Computed values

Compound  Symmetry  Case  Functional  Remark  Density of states within about 0.4 eV of the Fermi level [states/eV per atom]
calcium palladium indium germanide Ca3Pd2In3Ge  P31m  neutral vacant In site (Va_In), 27-atom supercell  r2SCAN  -  0.407
Nb4AsP3  Cm  C substituting for As (site 1 of 2), 1 in 4  BEEF-vdW  doubtful: the average over energy may be far from the value at the Fermi level itself, and can even change the other way  0.384